Compound & Space group & System & Theory & Remark & Result \\
\hline
MgO & Fm-3m & C on O's site, in its lowest form at each charge & DD-r2SCAN & the supercell may bias an open shell's anisotropy; not checked against measurements & slope of the formation energy with tensile biaxial strain in the (001) plane (charge -1, Fermi level at the valence band top) -152 meV/%; slope of the formation energy with tensile strain under uniaxial stress along [110] (charge -1, Fermi level at the valence band top, minimum over orientations) -94 meV/%; slope of the formation energy with tensile strain under uniaxial stress along [110] (charge -1, Fermi level at the valence band top, maximum over orientations) -49 meV/% \\
5-layer stack of WS2 in AbA BcB CaC BcB CaC stacking & - & sites lettered from the bottom, anions in capitals & optB86b-vdW & not checked against measurements & lattice constant (fixed at the lone layer's) 3.168 Å; interlayer binding energy (per interface) 25.10 meV/Å²; electrostatic potential step (vacuum above minus below) -115.0 mV; out-of-plane 2D polarization (positive upward) -1.018 pC/m \\
a-HfO2 functionalized with OH at 6.7 groups/nm² & - & surface O atom (bonded to S of the adsorbate; accepting an H bond from O; 0.9 Å above the adsorbate-free surface's top heavy atom) beside reacted SOCl2 (split into ClO2S (with O from the slab, on Hf) and Cl (on Hf)), coverage 0.84 per nm² & r2SCAN+rVV10 & one small patch, and a learned potential made the glass; other products may be lower & bond length O-S (to the adsorbate) 1.47 Å; hydrogen-bond length from H to its acceptor (accepted from O) 1.55 Å \\
a-In2O3 & - & O atom (of a hydroxyl; neighbours In at 2.18 Å (which has 5 O), In at 2.19 Å (5 O), In at 2.29 Å (7 O); H at 1.001 Å; 1.0 Å from the defect) at interstitial H (charge +1; as a hydroxyl; nearest metals In at 2.5 Å, In at 2.5 Å, In at 2.7 Å, In at 2.8 Å and In at 2.9 Å), 1 eV broadening, energy scale calibrated to ZnO's measured peak & r2SCAN with a full core hole & not checked against measurements; a learned potential made the glass & peak cross-section of the O K-edge absorption (1st of 2 peaks) 0.83 Mb; peak cross-section of the O K-edge absorption (2nd of 2 peaks) 1.28 Mb \\
gaseous W(CO)5(NH3) & - & name: amminepentacarbonyltungsten & binary-encounter-Bethe (BEB) theory on Hartree-Fock orbitals with an ωB97M-V threshold & not checked against measurements; its ionization threshold is unsure; Hartree-Fock's electronic state may differ from DFT's & total electron-impact ionization cross section at 8 eV 0.299 Å²; total electron-impact ionization cross section at 10 eV 1.61 Å²; total electron-impact ionization cross section at 12 eV 2.82 Å²; total electron-impact ionization cross section at 15 eV 4.25 Å²; total electron-impact ionization cross section at 20 eV 7.37 Å²; total electron-impact ionization cross section at 30 eV 13.8 Å² \\
gaseous ZnMe(OSiMe3) & - & name: methyl(trimethylsiloxo)zinc & B2GP-PLYP-D3(BJ)//ωB97X-D3(BJ) & not checked against measurements & vertical ionization energy 9.78 eV; adiabatic ionization energy 8.71 eV \\
HCl-modified GaN(0001) (7.6 HCl adsorbed per nm², top Ga initially 75% OH-capped and 25% H2O-capped) & - & 1.05 nm² cell & r2SCAN+rVV10 & a rebuilt layer, which a real surface needn't reach; the polar slab has an unscreened field; the starting surface has a lower form & mean Bader charge before the modification (surface N bonded to 1 H of the added atoms) -1.66 e; mean Bader charge after the modification (surface N bonded to 1 H of the added atoms) -1.47 e; mean length of the intact back bonds to Ga before the modification (surface N bonded to 1 H of the added atoms) 1.938 Å; mean length of the intact back bonds to Ga after the modification (surface N bonded to 1 H of the added atoms) 1.952 Å \\
(101) face of low cristobalite (SiO2) carrying 4.9 NH2 per nm² & - & reaction N-H* + Sn(NMe2)4 → N-Sn(NMe2)3* + HNMe2 (first ligand exchange), 1.63 nm² cell & r2SCAN+rVV10 & the surface is metastable, as it has a lower form & Bader charge of the reacting H atom at the transition state 0.50 e; Bader charge of the reacting Sn atom at the transition state 2.19 e \\